compound	space group	system	measured	method	electron affinity [eV]
Sc2O3	P-3m1	(0001) surface, 16.6 Å film	-	HSE06	2.49
pyrite-type ruthenium ditelluride	-	(0 0 1) surface, d_slab = 6.5 Å	-	PBE	4.41
Mg3P2	P-3m1	(11-20) surface, 6.2 Å film	-	vdW-DF-cx	3.76
ordered In0.5Ga0.5Te	R-3m, #166	(11-20) surface, d_slab = 4.2 Å	-	r2SCAN+SOC	4.70
YBiO2Cl2	-	2D form	-	HSE06@PBE	2.66
ordered InI0.5Cl0.5	-	2D form	-	PBE	2.82
Ga3Al3As2PSb3	P31m	(10-10) surface, 18.8 Å film	-	HSE06@PBE	3.82
zinc-blende indium monoantimonide	F-43m, #216	(1 1 0) surface, d_slab = 9.2 Å	electron affinity = 4.59 eV (single crystal, (110) face, photoelectric threshold minus gap)	revPBE	3.47